{"formula": "a CuInP2S6-type monolayer of CuInP2Se6", "case": "second-lowest form kept from a search in a 1×2 cell, on the polar form's lattice, space group P21", "xc": "r2SCAN+rVV10", "remark": "not checked against measurements; only roughly relaxed, and may have returned to the polar or another known form", "energy relative to the polar phase [meV per 10-atom cell]": 40, "magnitude of the electrostatic potential step across it [V]": 0.000, "out-of-plane distance Δz between the two surface atomic planes [angstrom]": 3.95}
{"formula": "a CuInP2S6-type monolayer of CuInP2S6", "case": "at +4% biaxial strain, in a form with the mobile ion in the middle plane, moved towards the phosphorus, on the polar form's lattice", "xc": "DFT (LDA)", "remark": "not checked against measurements", "energy relative to the polar phase [meV per 10-atom cell]": 277.93}